Computed values

## Hf3Zr2C4N (R3m, no. 160)
MACE-MPA-0 (machine-learned potential) results
lowest zone-centre optic mode frequency (negative when imaginary): 81.69 cm-1

## Rb2Cu2TiS4 (P42/mcm, no. 132), biaxially strained by +1% in the (001) plane, cell otherwise fixed
r²SCAN results
electron band mass: 1.03 m0

## Hf2Mo2TiO10 (R3m, no. 160)
GGA-PBEsol results
remark: doubtful: two programs disagree under PBEsol
maximum atom-resolved spin moment: 1.731 μB

## HgMg4SSe4 (R3m, no. 160)
HSE results
D_calc: 4.099 g/cc
average distance from each atom to its closest neighbor: 2.548 Å
lattice parameter along the a axis: 4.202 Å
unit-cell edge length c: 51.33 Å
average Mg-site bond length (4 nearest neighbors): 2.555 Å

## Fe4Ti3Si (Im-3m, no. 229), external pressure of 10 GPa
GGA-PBEsol results
average DOS within approximately ±0.2 eV of the Fermi level: 0.183 states/eV per atom

## Ni3Cu3Sn2 (Pmmm, no. 47)
PBEsol+SOC results
average DOS within approximately ±0.2 eV of the Fermi level: 0.539 states/eV per atom

## antiperovskite Ni3GaC
BLYP results
average DOS within approximately ±0.2 eV of the Fermi level: 0.535 states/eV per atom

## ZnGeO3 (P21/m, no. 11)
HSE06+D3 results
cell volume per atom: 12.3 A^3/atom

## C22H12Te4 (P-1)
r²SCAN+rVV10+SOC results
heat of formation: 0.15 eV/atom

## Ir2Co5 (R-3m, no. 166)
PET-OMat-S (machine-learned potential) results
remark: without LO-TO splitting
highest Γ-point phonon frequency: 265 cm-1

## CuIrI6 (C2/m)
r²SCAN+D3(BJ) results
lattice parameter along the a axis: 7.119 Å
cell parameter along the b axis: 11.31 Å
unit-cell edge length c: 7.136 Å
D_calc: 6.486 g/cc
average distance from each atom to its closest neighbor: 2.619 Å
cell angle beta (conventional cell): 115.0 deg

## Ba4O3 (R-3m, no. 166)
r²SCAN results
lattice parameter along the a axis: 3.946 Å
unit-cell edge length c: 40.74 Å
D_calc: 5.416 g/cc
average distance from each atom to its closest neighbor: 2.685 Å
distance from barium to the closest atom in its first coordination shell: 2.636 Å
longest Ba bond length in the first coordination shell: 2.887 Å